First-principles data

crystal; system; functional; remark; average bond length for the stretching mode [angstrom]
α-cristobalite SiO₂(101) with a single-silanol density of 4.9 nm⁻²; "band of the C-C stretch of CH2 bonded to C and Si (mixed with the C-C stretch of CH3 bonded to C; skeletal bend at Si bonded to C and three O; the higher in wavenumber of 2 such; one mode per cell) at the reacting site after the step O-H* + Si(nPr)(OMe)3 → O-Si(nPr)(OMe)2* + MeOH, 1.6 nm² cell"; rev-vdW-DF2; the product may have lower forms; 1.542